Computed values

[PBEsol] SrZrO3 in the perovskite structure with 1 Ta and 1 N substituting for Zr and O, respectively, per 8 f.u., lowest arrangement found, stress-free, space group P1 (remark: not checked against measurements): lowest optical phonon frequency at q = 0 (40-atom cell, no non-analytic correction) = 67 cm^-1, highest long-wavelength optical phonon frequency (40-atom cell, no longitudinal-transverse splitting) = 876 cm^-1